| compound | space group | case | functional | remark | result |
|---|---|---|---|---|---|
| Zn<sub>2</sub>AgBa | R-3m, rhombohedral | - | HSE06 | - | density of electronic states g(E) within roughly 0.2 eV on either side of the Fermi level 0.497 states/eV per atom; mean Fermi speed 6.692 10⁵ m/s |
| TaNbCN | P31m, trigonal | - | PBEsol | - | room-temperature resistivity 53.9 μΩ·cm |
| Co<sub>2</sub>CdP<sub>2</sub> | I4/mmm, tetragonal | ε<sub>biax</sub> = +1.5% in the (100) plane, all other strains zero | WC | - | density of electronic states g(E) within roughly 0.2 eV on either side of the Fermi level 0.665 states/eV per atom |
| L12 Al<sub>3</sub>Ti | Pm-3m, cubic | - | PET-OMAD-S (machine-learned potential) | - | frequency of the lowest Γ-point optical mode (negative values denote imaginary frequencies) 250.5 1/cm |
| Al<sub>3</sub>W<sub>3</sub>Nb<sub>2</sub>TaTi<sub>3</sub> | Imm2, orthorhombic | - | LAK | doubtful: it includes the strain energy of another functional's geometry | E<sub>f</sub> -0.23 eV/atom |
| AuMnF<sub>6</sub> | R-3, rhombohedral | - | LDA | - | density of electronic states g(E) within roughly 0.2 eV on either side of the Fermi level 0.658 states/eV per atom; spin polarization around the Fermi energy 94.04 %; maximum local spin moment 2.588 Bohr magnetons |
| ZnTe | P6<sub>4</sub>22, hexagonal | under uniaxial strain of +1.5% in the [0001] direction | PET-MAD-S 1.6 (machine-learned potential) | - | energy relative to the unstrained structure 1.309 meV per atom; applied uniaxial stress (σ > 0 for tension) 1.100 GPa |
| AlCo<sub>2</sub>Si | Immm, orthorhombic | - | r²SCAN | - | length of lattice vector a 3.938 Å; length of lattice vector b 3.939 Å; unit-cell edge length c 5.567 Å; volumetric mass density 6.650 g/cm^3; avg. NN distance r<sub>NN</sub> 2.411 Å; average distance from Co to its 8 nearest neighbors 2.412 Å |
| SnPbSr<sub>2</sub>O<sub>6</sub> | P2<sub>1</sub>/c, monoclinic | pressure: 4 GPa | MACE-MPA-0 (machine-learned potential) | - | frequency of the lowest Γ-point optical mode (negative values denote imaginary frequencies) 74.31 1/cm |
| NaAlSe2 | C2/c | -1.6% biaxial strain in the (001) plane | HSE06 | - | frequency of the lowest Γ-point optical mode (negative values denote imaginary frequencies) 60.25 1/cm |
| Al<sub>3</sub>Sr<sub>2</sub>Ge | R-3m, rhombohedral | - | PBEsol | - | incompressibility 53 GPa |
| RhMg<sub>2</sub> | C2/m, monoclinic | - | r²SCAN | - | length of lattice vector a 4.489 Å; length of lattice vector b 4.489 Å; unit-cell edge length c 5.514 Å; volumetric mass density 4.953 g/cm^3; avg. NN distance r<sub>NN</sub> 2.666 Å; average distance from Rh to its 8 nearest neighbors 2.668 Å |